DFT results

HfTaSi (Pnma, orthorhombic); SevenNet-l3i5 (machine-learned potential); bulk modulus K 151 GPa
CdCu2O3 (P3m1, trigonal); SevenNet-l3i5 (machine-learned potential); bulk modulus K 111 GPa
In2GaP3 (I-4m2); MACE-MPA-0 (machine-learned potential); bulk modulus K 71 GPa
Na4HgAs2 (R-3m, rhombohedral); GGA-PBEsol; bulk modulus K 22 GPa
GeSi13 (R3m); MACE-MPA-0 (machine-learned potential); bulk modulus K 85 GPa
Nb5C6 (P63/mcm); PET-OMat-S (machine-learned potential); bulk modulus K 235 GPa
Pb3ZrTi2O9 (Pmm2, orthorhombic); GGA-PBEsol; bulk modulus K 99 GPa
matlockite-type SrFCl; PET-OMat-S (machine-learned potential); bulk modulus K 47 GPa [experiment: bulk modulus = 61 GPa]
AgLi (Pm-3m), on the lattice of AgMg; GGA-PBE; bulk modulus K 21 GPa
YNbO4 (P2/c, monoclinic); MACE-MPA-0 (machine-learned potential); bulk modulus K 143 GPa
Mg4ZnSe5 (I4/m); MACE-MPA-0 (machine-learned potential); bulk modulus K 63 GPa
Mg4S2SeTe (P3m1, trigonal); GGA-PBE; bulk modulus K 46 GPa